First-principles data

MgPd9Sn2 (space group P4/mmm) | DFT-r2SCAN | Pd 4d contribution to N(EF) in states per eV per Pd atom 0.65 | Sn 5s contribution to N(EF) in states per eV per Sn atom 0.13 | Sn 5p contribution to N(EF) in states per eV per Sn atom 0.19
Zn4MgSc3 (space group I4/mmm) | DFT-r2SCAN | Sc 3d contribution to N(EF) in states per eV per Sc atom 0.72 | Zn 3d contribution to N(EF) in states per eV per Zn atom 0.008
GaRh2YGd (space group Imm2) | DFT-r2SCAN | Gd 5d contribution to N(EF) in states per eV per Gd atom 0.47 | Gd 4f contribution to N(EF) in states per eV per Gd atom 0.029 | Y 4d contribution to N(EF) in states per eV per Y atom 0.48 | Rh 4d contribution to N(EF) in states per eV per Rh atom 0.31 | Ga 4s contribution to N(EF) in states per eV per Ga atom 0.040 | Ga 4p contribution to N(EF) in states per eV per Ga atom 0.49
Zr4CaS8 (space group R-3m) | DFT-r2SCAN | Ca 3d contribution to N(EF) in states per eV per Ca atom 0.15 | Zr 4d contribution to N(EF) in states per eV per Zr atom 0.87 | S 3p contribution to N(EF) in states per eV per S atom 0.10
Pd2Cu2AgAu2 (space group C2/m) | DFT-r2SCAN | Pd 4d contribution to N(EF) in states per eV per Pd atom 0.28 | Cu 3d contribution to N(EF) in states per eV per Cu atom 0.096 | Ag 4d contribution to N(EF) in states per eV per Ag atom 0.051 | Au 5d contribution to N(EF) in states per eV per Au atom 0.076
Sc2Hf2Al (space group Cmcm) | DFT-r2SCAN | Sc 3d contribution to N(EF) in states per eV per Sc atom 1.02 | Hf 5d contribution to N(EF) in states per eV per Hf atom 0.65 | Al 3p contribution to N(EF) in states per eV per Al atom 0.20
CuTi6P2 (space group P-62m) | DFT-r2SCAN | Ti 3d contribution to N(EF) in states per eV per Ti atom 0.92 | Cu 3d contribution to N(EF) in states per eV per Cu atom 0.18 | P 3p contribution to N(EF) in states per eV per P atom 0.059
Ag3Co2Cl8 (space group C2/m) | r²SCAN+U | Ag 4d contribution to N(EF) in states per eV per Ag atom 0.90 | Co 3d contribution to N(EF) in states per eV per Co atom 0.16 | Cl 3p contribution to N(EF) in states per eV per Cl atom 0.48
Ni4La2As3P (space group P-4m2) | DFT-r2SCAN | La 5d contribution to N(EF) in states per eV per La atom 0.27 | La 4f contribution to N(EF) in states per eV per La atom 0.073 | Ni 3d contribution to N(EF) in states per eV per Ni atom 0.52 | As 4s contribution to N(EF) in states per eV per As atom 0.020 | As 4p contribution to N(EF) in states per eV per As atom 0.26 | P 3p contribution to N(EF) in states per eV per P atom 0.19
Ni6La12O25 (space group C222) | r²SCAN+U | La 5d contribution to N(EF) in states per eV per La atom 0.003 | La 4f contribution to N(EF) in states per eV per La atom 0.002 | Ni 3d contribution to N(EF) in states per eV per Ni atom 0.13 | O 2p contribution to N(EF) in states per eV per O atom 0.063
Mg3YLa (space group Imma) | DFT-r2SCAN | La 5d contribution to N(EF) in states per eV per La atom 1.21 | La 4f contribution to N(EF) in states per eV per La atom 0.11 | Y 4d contribution to N(EF) in states per eV per Y atom 1.13
Fe3TaB2 (space group P6/mmm) | DFT-r2SCAN | Ta 5d contribution to N(EF) in states per eV per Ta atom 0.45 | Fe 3d contribution to N(EF) in states per eV per Fe atom 0.60 | B 2p contribution to N(EF) in states per eV per B atom 0.15